First-principles data

Compound; Symmetry; Case; Theory; Remark; Formation energy E_f [eV]
SnSi4C5; R3m; neutral Li interstitial, 30-atom cell, from the pure elements; GGA-PBEsol; doubtful: it includes the strain energy of another functional's geometry; 1.96
trigonal GST-147; -; neutral Te_Sb defect (site 2 of 2), 36-atom cell, from the pure elements; rVV10; -; 0.98
hafnium tin platinum selenide HfSnPtSe6; P3m1, #156; neutral V_Hf defect, 36-atom cell, from the pure elements; GGA-PBE; doubtful: it includes the strain energy of another functional's geometry; 6.55
ZnMgSeTe; P3m1, #156; neutral V_Te defect, 36-atom cell, from the pure elements; SevenNet-l3i5 (machine-learned potential); -; 2.41
In5P3Sb2; Cm, #8; neutral V_P defect (site 3 of 3), 30-atom cell, from the pure elements; PW91; doubtful: it includes the strain energy of another functional's geometry; 1.92
Na2HgSn; F-43m; neutral Hg vacancy, 32-atom cell, from the pure elements; GGA-PBEsol; -; 1.04
hafnium titanate (HfTiO4); Pmc21, #26; neutral V_O defect (next to 2 Ti), 24-atom cell, from the pure elements; r²SCAN; -; 6.16
Mo4S6TeSe; Cm, #8; neutral V_Mo defect (site 4 of 4), 24-atom cell, from the pure elements; PBE+D3(BJ); -; 4.89
Hf3SSe5; P3m1; neutral S vacancy, 36-atom cell, from the pure elements; GGA-PBE; doubtful: it includes the strain energy of another functional's geometry; 4.18
TiNb2CN2; P-3m1, #164; neutral H_i defect, 24-atom cell, from the pure elements; PET-OMAD-S (machine-learned potential); -; 1.39
CdHgZnSe3; Imm2; neutral Hg vacancy, 30-atom cell, from the pure elements; PET-OMat-S+D3(BJ) (machine-learned potential); -; 1.96
indium aluminum antimonide InAl2Sb3; P3m1, #156; neutral V_Al defect (site 2 of 2), 24-atom cell, from the pure elements; PBE+D3(BJ); doubtful: it includes the strain energy of another functional's geometry; 1.35